CoNbBr6 (space group P1) by r²SCAN+U+rVV10 => crystal density 4.53 g/cm^3, formation energy ΔEcp relative to the most competing phases 76 meV per atom
intermetallic VFe2 (space group I4/mmm) by r²SCAN => magnetic moment per atom 1.13 μ_B/atom
Li2BaTe2 (lithium barium telluride) (space group Pnma) by r²SCAN+rVV10 => theoretical bandgap energy 2.06 eV
intermetallic SrCd2 (space group Fd-3m) by r²SCAN => magnetic moment per atom 0.00 μ_B/atom